Computed values

formula; space group; theory; total magnetic moment per atom [μ_B/atom]
Zn3Ni4Si; Im-3m; DFT-r2SCAN; 0.0
TiFeSb; F-43m; r²SCAN+rVV10; 0.3
PbSb2Te4; R-3m; rev-vdW-DF2; 0.0
IrCoCa2O6; P2_1/c; DFT-r2SCAN; 0.0
Cu2BaO2; I4_1/amd; DFT-r2SCAN; 0.0
W3As2O12; P2_1/c; DFT-HSE06; 0.0
Sc2MnNi3; P63/mmc; DFT-r2SCAN; 0.6
V4SnO12; P-1; DFT-r2SCAN; 0.0
HgAg2GeSeS3; Pmn2_1; DFT-r2SCAN; 0.0
AgRbO2; Cmcm; DFT-r2SCAN; 0.0
Ta2Se3; P21/m; DFT-r2SCAN; 0.0
lead sulfide; Pnma; r²SCAN+rVV10; 0.0